{"formula": "initially bare AlN(10-10), after adsorbing 13.0 H per nm²", "case": "0.93 nm² cell", "xc": "HSE06//r2SCAN+rVV10", "energy of the highest occupied electronic state in the slab's upper half, with the vacuum level at zero [eV]": -7.93}